DFT results

- orthorhombic SrCuGe (space group No. 44): r2SCAN interband part of Im ε(ω) at a photon energy of 3 eV 12, interband part of Im ε(ω) at a photon energy of 5 eV 6.3
- orthorhombic RaBiO2Br (space group No. 63): r²SCAN+rVV10 mh* along a 1.4 mₑ, hole effective mass along the c axis 3.3 mₑ, hole effective mass along [010] 43 mₑ
- hexagonal ThPdIn (space group No. 189): r2SCAN In quadrupolar coupling magnitude 119 MHz, highest NQR transition frequency for In 19.7 MHz
- monoclinic Ba2GdPaO6 (space group No. 12): HSE06 computed E_gap 5.27 eV